DFT results

[transition-state theory on r2SCAN+rVV10] bare TiN(100), reaction [C4H10O3P]* + Mo(CO)6 → [C4H10O3P]Mo(CO)5* + CO at a full inhibitor layer of butylphosphonic acid (bound by BuPO3H2 → PC4H10O3* + ½ H2; 5.6 per nm²), less one molecule per cell,, 1.78 nm² cell, gas at 10 Pa (remark: not checked against measurements; from a constrained structure, not a true saddle; its electronic state is in doubt; with estimated vibrations): E_a(from adsorbed state, 250 °C) in the Arrhenius rate law = 3.76 eV, log10(A / s⁻¹) for the reaction from the adsorbed state at 250 °C = 10.6, common logarithm of the forward reaction rate coefficient (per second, from the adsorbed state) at 250 °C = -25.6
[transition-state theory on HSE06-D3(BJ)//r2SCAN+rVV10] bare a-HfO2, reaction [C6H5N]H* + HfCl4 → [C6H5N]HfCl3* + HCl at a full inhibitor layer of aniline (bound by aniline → C6H6N* + H*; 1.7 per nm²), less one molecule per cell,, 1.19 nm² supercell, gas pressure 10 Pa (remark: not checked against measurements; from a constrained structure, not a true saddle; one patch of a glass that a learned potential made; the reference layer relaxed to a lower form; the true top may be higher; with estimated vibrations): E_a(from adsorbed state, 250 °C) in the Arrhenius rate law = 1.95 eV, common logarithm of the forward reaction rate coefficient (per second, from the adsorbed state) at 250 °C = -5.7, log10 of the reactive uptake coefficient at 250 °C = 0.0
[transition-state theory on optB88-vdW//r2SCAN+rVV10] methylated amorphous SiO2 (a model of SiOCH), with 2.8 Si-CH3 and 1.4 OH per nm², carrying the product of O-H* + Mo(PhEt)2 → O-Mo(PhEt)(PhEt·H)*, reaction Mo(PhEt)(PhEt·H)* + H2 → MoH(PhEt)* + PhEt·H2, 1.45 nm² supercell, gas pressure 10 Pa (remark: not checked against measurements; a lower path may exist; one patch of a glass that a learned potential made; the precursor's own reaction is doubtful; the slab may have a lower form): E_a(from adsorbed state, 250 °C) in the Arrhenius rate law = 0.95 eV, common logarithm of the forward reaction rate coefficient (per second, from the adsorbed state) at 250 °C = 1.2, log10(k_−1/s⁻¹) for the reverse step at 250 °C = 10.8, log10 of the reactive uptake coefficient at 250 °C = -11.6